Computed values

BEEF-vdW predicts that Mo$_2$STe$_3$ (P$\bar{3}$m1) has an average volume per atom of 25 Å3/atom.
PBEsol predicts that KNaAu$_2$Te$_2$ (P$\bar{3}$m1) has an elastic stiffness coefficient c$_{44}$ of 8.94 GPa, a Poisson's ratio (Voigt–Reuss–Hill average) of 0.297, a polycrystalline longitudinal sound velocity of 2.794 km/s, an aggregate shear-wave velocity V$_S$ of 1.500 km/s and a Debye temperature from elastic constants of 163.9 K.